- orthorhombic iron cobalt silicide (Fe5Co6Si) (Immm, no. 71): r2SCAN net magnetization 2.11 μ_B/atom
- orthorhombic yttrium nickel carbide (YNiC2) (Amm2, no. 38): r2SCAN volumetric mass density 5.88 g/cm³, formation energy with respect to competing phases -66 meV/atom, cohesion energy 6.43 eV per atom, DOS at E_F 0.27 per eV per atom
- defect chalcopyrite cadmium indium selenide (I-4, no. 82): HSE06 calculated E_g^dir 1.85 eV, calculated band gap with SOC 1.71 eV [measured: smallest direct gap = 1.49 eV (β, absorption edge), band gap = 1.3 eV (β, indirect, absorption edge)]
- Hg4ZnTe5 (R3m), (11-20) surface: r²SCAN+rVV10 surface energy per unit area 0.27 J m⁻²
- orthorhombic cesium erbium cadmium telluride (CsErCdTe3) (Cmcm, no. 63): HSE06 (remark: 4f levels left out) calculated E_g^dir 2.27 eV
- monoclinic Cu2CdGeTe2Se2 (C2, no. 5): r²SCAN+rVV10 elastic shear modulus 23 GPa, Young's modulus (Y) 62 GPa
- cubic erbium aluminum carbide (Er3AlC) (Pm-3m, no. 221), (110) slab: r2SCAN surface energy per unit area 1.48 J m⁻²
- rhombohedral Bi4SeS2 (R-3m, no. 166): LDA atomic volume 27.3 Å³ per atom
- MgZn4Te5 (I-4m2): r²SCAN+rVV10 calculated band gap E_g 1.96 eV
- HfSnO4 (P2/c), temperature: 300: r2SCAN r2SCAN BTE lattice thermal conductivity along c at room temperature 18.41 W/mK
- stannite Cu2ZnSiTe4 (I-42m), temperature: 300, grain: 1: Boltzmann equation in r²SCAN κ_l,avg (300 K, phonon BTE, r2SCAN) 8.64 W/mK, worst-direction phonon thermal conductivity k_ph at room temperature (Boltzmann transport, r2SCAN) 7.36 W/mK, max/min LTC anisotropy at room temperature (DFT-r2SCAN + BTE) 1.26, average relative linewidth ⟨Γ/ω⟩ at room temperature from the r2SCAN phonon Boltzmann equation 1.02 %, relative coherence contribution to the lattice thermal conductivity at room temperature (BTE, r2SCAN) 1.36 %, average lattice thermal conductivity at room temperature for a grain size of 1 nm (BTE, r2SCAN) 0.383 W/mK
- TaTe3 (Cmcm): Ziman's formula (on r²SCAN's electron-phonon coupling, with PBEsol's spin-orbit correction) r2SCAN phonon-limited temperature coefficient of resistivity α at room temperature with any correction for spin-orbit coupling 0.347 % per K